DFT results

[ωB97X-D3(BJ)] gas-phase ligand-exchange reaction GaF3 + AlI3 → GaF2I + AlFI2: R_Ga–F (reacting bond in reactant 1) = 1.73 Å, Ga–F Mayer bond order in the first reactant (reacting bond) = 1.06, Hirshfeld charge q_Ga in reactant 1 = 0.83 e, Al–I interatomic distance for the bond undergoing reaction in the second reactant = 2.43 Å, MBO of the reacting Al–I bond in reactant 2 = 1.29, Al Hirshfeld charge (reactant 2) = 0.35 e
[ωB97M-V//ωB97X-D3(BJ)] the gas-phase dissociation SnH3Me → SnH3 + CH3 (remark: not checked against measurements): D_0 = 2.92 eV
[DFT-PBEsol] HfRuSb in F-43m, r2SCAN structure: areal ballistic conductance for transport normal to the (001) plane = 0.735 ×10¹⁵ S/m², areal ballistic conductance for transport normal to the (110) plane = 0.715 ×10¹⁵ S/m², areal ballistic conductance for transport normal to the (111) plane = 0.708 ×10¹⁵ S/m²
[DFT (r2SCAN)] amorphous 4:1:1 indium-gallium-zinc oxide, In atom (neighbours O at 2.03, 2.07, 2.11 and 2.13 Å; nearest metal Ga at 3.25 Å; 2.49 Å from the defect) at an O vacancy (charge +1; the missing O was bonded to 4 In; nearest metals In at 2.2 Å, In at 2.3 Å, In at 2.5 Å, In at 2.7 Å and Ga at 3.3 Å) (remark: not checked against measurements; a learned potential made the glass; it may ionize in a larger cell; this method's Ga and In couplings were 30 to 70% too small in two measured radicals; the isotropic part lacks core polarization; this form is never the stable one in HSE06): ¹¹⁵In Fermi contact hyperfine coupling = 185 MHz, ¹¹⁵In hyperfine coupling tensor principal component (smallest in magnitude) = 183 MHz, middle eigenvalue of the In-115 hyperfine matrix (ordered by magnitude) = 183 MHz, ¹¹⁵In hyperfine interaction along the principal axis of strongest coupling = 189 MHz
[rev-vdW-DF2] the reaction Al(CH3)ClF* → Al(CH3)F* + Cl* on Al/Rh-terminated RhAl(110) (remark: this method missed its lab check): activation barrier relative to the adsorbed reactant = 0.18 eV, E_TS − E(gas-phase reactant) = -1.71 eV
[DFT (r2SCAN)] P42/mnm SnO2 with [Br_O] = 1.7×10²¹ cm⁻³ (3.12% of O sites), periodic array of neutral dopants, at the undoped r2SCAN lattice, site symmetry m, no spin-orbit coupling (remark: the same calculation in HSE06 missed its lab check; another form is close in energy, and other methods may prefer it): calculated ΔE_g (undoped host, same electron density, jellium background) = -0.012 eV, optical gap widening in a charged cell of the undoped host with as many extra electrons and a uniform positive background = 1.813 eV, electron effective mass from the plasma frequency (undoped host in jellium, same n) = 0.453 m0, unscreened ω_p of the jellium-compensated pristine host at equal electron concentration = 2.29 eV
[LC-ωPBE-D3(BJ)/SMD//B3LYP-D4 with no outer waters and a literature proton hydration energy] aqueous half-reaction [Ni(OH)(H2O)5]²⁺ + e⁻ ⇌ [Ni(OH)(H2O)5]⁺ (remark: the same calculation in ωB97M-V/SMD missed its lab check; the method's mean absolute error on like measurements is 0.44 V; a ligand is largely a radical, so the oxidation state is only formal): standard redox potential (vs. SHE) = 2.16 V
[scalar-relativistic PBE0] isolated neutral Kr–Te diatomic system, lowest electronic state found, classical scattering by the repulsive part of the potential, by centre-of-mass energy (remark: not checked against measurements): elastic momentum-transfer cross section Q_m at 100 eV = 5.45 Å², elastic momentum-transfer cross section Q_m at 300 eV = 3.34 Å², elastic momentum-transfer cross section Q_m at 1000 eV = 1.83 Å², elastic momentum-transfer cross section Q_m at 3000 eV = 0.953 Å²
[LAK on r²SCAN geometries] amorphous 1:3:2 indium-gallium-zinc oxide, In atom (bonded to 5 O; to 6 O without the defect; 2.23 Å from the defect) at an O vacancy (charge +2; the missing O was bonded to 1 In, 1 Ga and 1 Zn; nearest metals In at 2.2 Å, Ga at 2.5 Å, Zn at 2.7 Å, Zn at 3.0 Å and Ga at 3.8 Å) (remark: such values missed their lab check, which had only other elements; a learned potential made the glass; includes a lasting rearrangement of the glass): C_Q (e²qQ/h) of ¹¹⁵In = -367 MHz
[PBE0-D3(BJ)] gas-phase reaction TaF5(PMe3) → TaF5 + PMe3 (remark: not checked against measurements): bond dissociation enthalpy, ΔH_298 = 122.3 kJ/mol, entropy of reaction, ΔS_rxn (T = 298 K, P = 1 bar) = 141 J/(mol K)
[DFT (r2SCAN)] ordered Hf0.5Zr0.5O2 in Pc, Ge_Hf, polar orthorhombic phase, Hf and Zr in alternate (001) planes, charge -2, atom: O with 2 Zr at 2.06 to 2.18 Å, 1 Hf at 2.07 Å and 1 Ge at 2.66 Å, 2.7 Å from the defect: ground-state q_Bader(O) = -1.31 e, shift in the QTAIM atomic charge of O from its value in the defect-free crystal = 0.04 e
[r²SCAN+rVV10] bilayer α-In2Se3 (tetrahedral sides facing each other) sliding from AcBbA BcCaB to AcBbA CaAbC stacking, at +2% biaxial strain, sites lettered from the bottom, anions in capitals (remark: this method missed its lab check; a layer's own planes slip at some shifts, so it may keep its form only by symmetry): shear DW width (FK model) = 3.41 nm
[scalar-relativistic r²SCAN] isolated neutral Li–Mn diatomic system, lowest electronic state found, spin-unrestricted: ⟨S^2⟩ at 2.2 Å separation = 6.56, ⟨S^2⟩ at 2.4 Å separation = 6.65
[ωB97X-D3(BJ)] gaseous RuO2H⁻, singlet, anion of: hydridodioxoruthenium: distance between the central Ru atom and a coordinating O atom = 1.677 Å, internuclear separation R(Ru–H) = 1.625 Å, ∠H–Ru–O = 109 degrees, angle O-Ru-O = 142 degrees
[r²SCAN+rVV10] a-Al2O3 with F at an areal density of 7.2 × 10¹⁴ cm⁻², etch step *AlF + HF(g) → *AlF-F + H (on 1 O) (HF splitting its H-F bond), at a site with one Al that starts bonded to F at 1.78, O at 1.80, O at 1.88, O at 1.88 and O at 1.88 Å, 1.11 nm² cell (remark: one patch of a glass that a learned potential made; one site of one small amorphous model; the surface is metastable, as it has a lower form): Al-F distance at the transition state (a bond that the reaction forms) = 1.90 Å, fluorine–hydrogen separation in the transition state for the bond that breaks = 1.06 Å, TS imaginary frequency (lower bound) = 322 1/cm
[PBE0-D3(BJ)] gas-phase reaction PI2 → PI + I: bond dissociation enthalpy, ΔH_298 = 204.1 kJ/mol, entropy of reaction, ΔS_rxn (T = 298 K, P = 1 bar) = 111 J/(mol K)